Simulation summary

We ran ωB97X-D3(BJ) on the activated complex through which B(CH3)3 and GeH4 exchange ligands in the gas phase to form BH(CH3)2 and GeH3CH3 (on the singlet potential energy surface) and found that its Ge-C distance (forming bond) is 2.19 Å and its Ge-C Mayer bond order (forming bond) is 0.52.